Simulation summary

Compound	Symmetry	Functional	Formation energy per atom [eV/atom]
orthorhombic SnZnPdRu	Pmmm, orthorhombic	DFT-r2SCAN	-0.28